Simulation summary

At the LDA level, the (110) surface of K3BiO4 (P-1) (7.6 Å film) (remark: doubtful: it includes the strain energy of another functional's geometry) shows a surface energy σ of 0.6 J m⁻².

According to BLYP, the (100) surface of YTi2Al4 (I4/mmm) (10.3 Å film) (remark: doubtful: it includes the strain energy of another functional's geometry) has a surface energy σ of 1.1 J m⁻².

According to r2SCAN+rVV10, the (110) face of Pb3Sn2SeTe4 (I4/mmm, tetragonal) (9.5 Å thick) has a surface energy σ of 0.4 J m⁻².

At the SevenNet-l3i5+D3(BJ) (machine-learned potential) level, the (11-20) face of Sr2YSbO6 (R-3, rhombohedral) (8.8 Å thick) shows a surface energy σ of 1.4 J m⁻².

According to HSE06, the (100) face of TiNi5Cu2 (I4/mmm, tetragonal) (3.6 Å thick) (remark: doubtful: it includes the strain energy of another functional's geometry) has a surface energy σ of 2.1 J m⁻².

According to HSE06, the (11-20) face of Y2C (P-3m1, trigonal) (5.3 Å thick) (remark: doubtful: it includes the strain energy of another functional's geometry) has a surface energy σ of 1.3 J m⁻².

At the r²SCAN level, the (11-20) face of Y4C2Te (R-3m, rhombohedral) (3.7 Å thick) shows a surface energy σ of 0.8 J m⁻².

According to PBEsol, the (10-10) face of Mg3La3AuIn2 (P-62m, hexagonal) (19.9 Å thick) has a surface energy σ of 1.1 J m⁻².

According to AM05, the (110) surface of chalcopyrite ZnSnN2 (I-42d) (5.0 Å film) (remark: doubtful: it includes the strain energy of another functional's geometry) has a surface energy σ of 1.7 J m⁻².

At the BEEF-vdW level, the (001) surface of Cr3Co (Cmcm) (8.0 Å film) (remark: doubtful: it includes the strain energy of another functional's geometry) shows a surface energy σ of 3.0 J m⁻².

According to PBEsol, the (001) face of LaAs2 (P2_1/c, monoclinic) (15.2 Å thick) has a surface energy σ of 1.0 J m⁻².

According to PET-OMAD-S (machine-learned potential), the (11-20) surface of CaScPt2Ga2 (P-3m1) (8.7 Å film) has a surface energy σ of 1.3 J m⁻².

According to HISS, the (10-10) surface of PdSn (P63/mmc) (10.6 Å film) (remark: doubtful: it includes the strain energy of another functional's geometry) has a surface energy σ of 1.0 J m⁻².

According to PBEsol, the (100) face of ordered SrZr0.5Ti0.5O3 (I4/m, tetragonal) (11.2 Å thick) has a surface energy σ of 1.1 J m⁻².

At the r²SCAN level, the (110) surface of SnCoGe (F-43m) (6.2 Å film) shows a surface energy σ of 1.0 J m⁻².

According to PBEsol, the (010) face of Sr2AuCu (P2_1/m, monoclinic) (6.7 Å thick) has a surface energy σ of 0.7 J m⁻².

At the LDA level, the (10-10) face of TiMoC2 (R-3m, rhombohedral) (5.3 Å thick) (remark: doubtful: it includes the strain energy of another functional's geometry) shows a surface energy σ of 3.6 J m⁻².

At the HISS level, the (11-20) face of IrCo3Ni2 (P3m1, trigonal) (6.4 Å thick) (remark: doubtful: it includes the strain energy of another functional's geometry) shows a surface energy σ of 1.6 J m⁻².

According to mBEEF, the (110) surface of Hf3MnIr2 (P4/mmm) (9.2 Å film) (remark: doubtful: it includes the strain energy of another functional's geometry) has a surface energy σ of 1.8 J m⁻².

According to LDA, the (001) face of B20 NiSi (P2_13, cubic) (8.9 Å thick) (remark: doubtful: it includes the strain energy of another functional's geometry) has a surface energy σ of 1.2 J m⁻².

According to r²SCAN, the (010) face of Ba3Ge4 (Immm, orthorhombic) (5.0 Å thick) has a surface energy σ of 0.8 J m⁻².

According to LDA, the (11-20) face of CsAgSnCl6 (P312, trigonal) (13.6 Å thick) (remark: doubtful: it includes the strain energy of another functional's geometry) has a surface energy σ of 0.3 J m⁻².

At the r²SCAN level, the (100) surface of Co2NiAl (I-4m2) (5.4 Å film) (remark: doubtful: it includes the strain energy of another functional's geometry) shows a surface energy σ of 2.2 J m⁻².

At the r²SCAN level, the (10-10) face of alpha-NiS (P6_3/mmc, hexagonal) (5.9 Å thick) shows a surface energy σ of 0.4 J m⁻².

At the SevenNet-l3i5 (machine-learned potential) level, the (10-11) face of Hf3N2 (R-3c, rhombohedral) (9.1 Å thick) shows a surface energy σ of 1.3 J m⁻².

At the HSE06 level, the (10-10) face of Ni6Cu3Sn2Sb (P-3m1, trigonal) (7.2 Å thick) (remark: doubtful: it includes the strain energy of another functional's geometry) shows a surface energy σ of 1.5 J m⁻².

At the MS-B86bl level, the (10-10) surface of FeGa2Al6 (P-62m) (6.1 Å film) (remark: doubtful: it includes the strain energy of another functional's geometry) shows a surface energy σ of 0.9 J m⁻².

At the CHGNet 0.3.0 (machine-learned potential) level, the (11-20) face of WCo (R-3m, rhombohedral) (6.7 Å thick) shows a surface energy σ of 2.2 J m⁻².

At the PBEsol level, the (110) face of ZrTi2Fe3 (P4/mmm, tetragonal) (8.4 Å thick) shows a surface energy σ of 2.5 J m⁻².

At the r2SCAN+rVV10 level, the (001) face of PdNi4S8 (F-43m, cubic) (14.2 Å thick) shows a surface energy σ of 0.6 J m⁻².

At the LDA (VWN) level, the (110) surface of Hf5CN4 (I4/mmm) (9.0 Å film) (remark: doubtful: it includes the strain energy of another functional's geometry) shows a surface energy σ of 1.9 J m⁻².

According to r²SCAN, the (10-10) face of CrRh2 (P6_3/mmc, hexagonal) (4.6 Å thick) (remark: doubtful) has a surface energy σ of 2.3 J m⁻².